Task: estimate the r²SCAN result for Mn on one Al site paired with F displaced from the center of a second, vacant Al site in Al (aluminium) in Fm-3m, no. 225 (separated by 3.51 Å, their lattice sites by 4.88 Å, 2 host atoms adjacent to both, 3 Al around F, 108-site supercell).
Answer: minimum F-Al distance 1.94 Å and F off-site displacement 1.48 Å